Calculations on the surface dissociation step CH3CNCH2* + * → CH2CNCH2* + H* on Al/Rh-terminated RhAl(110) with optB88-vdW//rev-vdW-DF2 (remark: not checked against measurements) yield a reaction energy with each species adsorbed separately of -0.08 eV.
With B2GP-PLYP-D3(BJ)//ωB97X-D3(BJ), we obtain for the gas-phase dissociative electron attachment e⁻ + ZnMe(Me-amd) → Zn(Me-amd)⁻ (rearranged) + CH3 (Me-amd: N,N'-dimethylacetamidinato) (remark: not checked against measurements) a 0 K thermochemical threshold energy of 1.75 eV.